Computed values

Sr3Ca3Pt3Ag2Au (space group #5), +1.2% biaxial strain in the (100) plane by PBEsol -> wavenumber of the lowest-lying optical phonon at the Brillouin zone centre (negative if imaginary) 50.45 cm⁻¹
Cd3Sn3BiAs2Sb3 (space group Cm) by r2SCAN+SOC -> near-Fermi-level density of states (DOS, window half-width ≈ 0.4 eV) 0.146 states/eV per atom
clinosafflorite (CoAs2), -1% uniaxial strain along [010] by r²SCAN -> computed E_gap 0.23 eV; vs measured: unstrained CoAs2 (P21/c): band gap 0.35 eV (thermal gap, approximate)
La4Cu3Ge (space group Pmm2), +0.8% biaxial strain in the (001) plane by PET-MAD-S 1.6 (machine-learned potential) -> wavenumber of the lowest-lying optical phonon at the Brillouin zone centre (negative if imaginary) 41.79 cm⁻¹
HfZrMn4 (space group F-43m), +1% uniaxial strain along [110] by HSE06 (remark: doubtful) -> atomic volume 18.3 Å³/atom
Al4CO4 (space group #36), +0.5% biaxial strain in the (001) plane by HSE06 -> computed E_gap 5.19 eV
B3N2P (space group #119), at 6 GPa by PET-MAD-S 1.6 (machine-learned potential) (remark: without LO-TO splitting) -> top zone-centre optical mode 1073 cm⁻¹
CaSc2In3 (space group P4/mmm) by r²SCAN -> near-Fermi-level density of states (DOS, window half-width ≈ 0.2 eV) 0.682 states/eV per atom, direction-averaged Drude plasma frequency 3.364 eV, basal-plane Drude plasma energy ħω_p 3.733 eV, free-carrier plasma energy in the c direction 2.467 eV, direction-averaged ρλ 19.89 10⁻¹⁶ Ω m², (ρλ)_ab 16.26 10⁻¹⁶ Ω m²
RbAgSnCl6 (space group #149) by TASK -> me* 2.50 m₀
Nb2MnVPt4 (space group #65) by PBEsol+DMFT -> largest long-lived d-shell local moment in the paramagnetic state 3.143 Bohr magnetons, maximum instantaneous local moment of a d shell 3.407 Bohr magnetons
YSc4AlN6 (space group #164) by r2SCAN-L -> computed E_gap 0.29 eV
Mg3Pt2In (space group #123) by r²SCAN (remark: without LO-TO splitting) -> top zone-centre optical mode 321 cm⁻¹
RuPd5 (space group #189) by SevenNet-l3i5 (machine-learned potential) -> second-order elastic constant C44 44.81 GPa, νH 0.378, vL (polycrystal) 4.816 km/s, polycrystalline transverse sound velocity 2.136 km/s, Debye characteristic temperature from elastic data 289.9 K
Rb2Ag2SeTe (space group P-6m2) by r²SCAN -> atomic volume 32.1 Å³/atom
TiIr (space group #63) by PBEsol -> polycrystalline transverse sound velocity 2.525 km/s, Debye characteristic temperature from elastic data 345.6 K
Fr3HBrCl (space group #12) by PBEsol -> average high-frequency dielectric constant 2.929, static refractive index n(0) averaged over directions 1.712
NiAs-type TiAs by r²SCAN -> near-Fermi-level density of states (DOS, window half-width ≈ 0.2 eV) 0.754 states/eV per atom, mean magnitude of the group velocity on the Fermi surface 3.147 10⁵ m/s, direction-averaged Drude plasma frequency 3.488 eV, basal-plane Drude plasma energy ħω_p 2.955 eV, free-carrier plasma energy in the c direction 4.363 eV, direction-averaged ρλ 13.45 10⁻¹⁶ Ω m²
Ni6BSn2 (space group Fm-3m) by AM05 -> near-Fermi-level density of states (DOS, window half-width ≈ 0.2 eV) 0.651 states/eV per atom
CaGeS2 (space group #6) by MACE-MPA-0 (machine-learned potential) -> shear modulus (VRH average) 20.89 GPa, Hill-averaged Young's modulus 54.29 GPa, νH 0.299, vL (polycrystal) 4.757 km/s, polycrystalline transverse sound velocity 2.546 km/s, Debye characteristic temperature from elastic data 298.7 K
B3Al3P2Sb4 (space group #156) by HSE06 (remark: without LO-TO splitting) -> top zone-centre optical mode 833 cm⁻¹
calcite CaCO3 (space group #167), at 4 GPa by HSE06 -> computed E_gap 7.20 eV
In4Al3P6Sb (space group #8) by PBEsol (remark: doubtful) -> average high-frequency dielectric constant 10.55, static refractive index n(0) averaged over directions 3.247
Na5Ga2 (space group #166) by HSE06 -> computed E_gap 0.00 eV
Sn2GeSi (space group P3m1), -0.75% biaxial strain in the (11-20) plane by r²SCAN -> out-of-plane strain ε⊥ for the (11-20) orientation 0.667 %
CaSnO3 (space group #12) by rVV10 -> ΔEf -2.36 eV atom⁻¹
CsKLi2ZrSe4 (space group #3) by TASK (remark: doubtful) -> me* 2.07 m₀
HfSiO4 (space group #141), +3% biaxial strain in the (001) plane by SCAN0 -> computed E_gap 7.95 eV; vs measured: unstrained HfSiO4 (amorphous): band gap 6.0 eV
Sc2GaN3 (space group I4/mmm), at 9 GPa by r²SCAN (remark: without LO-TO splitting) -> top zone-centre optical mode 703 cm⁻¹
CsKTe (space group #129) by HSE06 -> ΔEf -1.14 eV atom⁻¹
In4As3Sb (space group #160) by HSE06 -> atomic volume 30.1 Å³/atom
Li2MgPbSe4 (space group #82) by PBEsol (remark: doubtful) -> me* 0.25 m₀
Ti3Fe (space group #71) by HSE06 -> wavenumber of the lowest-lying optical phonon at the Brillouin zone centre (negative if imaginary) 125.7 cm⁻¹